Simulation summary

monoclinic zirconium dioxide, Al_Zr–Mg_Zr center by PBE0 (remark: the host may rearrange around Al_Zr–Mg_Zr(-1)) => binding energy Eb ((Al_Zr–Mg_Zr)′ from Al_Zr′ + Mg_Zr^{×}, energy cost of separating the pair) 1.11 eV